Calculations on anatase TiO2 with 1 Sc for Ti and 1 Cl for O in 16 formula units (lowest arrangement found, stress-free, space group Pm, the ideal anatase cell's axes a ≤ b) with PBEsol on r²SCAN+rVV10 geometries (remark: not checked against measurements) yield an average Born effective charge of O along the a axis of -3.20 e, a mean O BEC along b of -3.04 e, an average Born effective charge of O along the c axis of -2.83 e, an average Born effective charge of Cl along the a axis of -0.39 e, a mean Cl BEC along b of -2.11 e and an average Born effective charge of Cl along the c axis of -0.90 e.